Q: What does HSE06 give for tetragonal Co4FeGa2Mn (space group #123)?
A: The magnetic moment per atom is 1.45 μ_B/atom.

Task: estimate the rSCAN result for CrPt2 (space group I4/mmm).
Answer: magnetic moment per atom 0.00 μ_B/atom

Task: estimate the BLYP result for orthorhombic Ca2MnSe3 (space group #63) (magnetic ordering: ferromagnetic).
Answer: magnetic moment per atom 0.83 μ_B/atom

Task: estimate the HSE06 result for orthorhombic BaFeO5Sr2 (space group #71) (ferromagnetic (110) planes stacked antiferromagnetically) (remark: doubtful).
Answer: magnetic moment per atom 0.00 μ_B/atom

Q: What does BEEF-vdW give for hexagonal Ga2U (space group #191) (remark: doubtful: the cell's symmetry or starting geometry may have kept it from a lower structure)?
A: The magnetic moment per atom is 0.90 μ_B/atom.
Experimentally, it has a saturation moment per atom of 0.903 μB (hexagonal, single crystal, 4.2 K, easy direction).

Task: estimate the PBE+U result for orthorhombic Li2Mn2O6Sn (space group #64).
Answer: magnetic moment per atom 0.00 μ_B/atom

Q: What does HSE06 give for trigonal Co9FePt2 (space group #156) ((11-20)-plane biaxial strain: +2%) (remark: doubtful: the cells may be in different spin or electronic states, so their differences needn't come from the stated change)?
A: The magnetic moment per atom is 1.77 μ_B/atom.

Q: What does r2SCAN+rVV10 give for rhombohedral Co4NiS8V (space group #160) ((0001)-plane biaxial strain: +2%)?
A: The magnetic moment per atom is 0.21 μ_B/atom.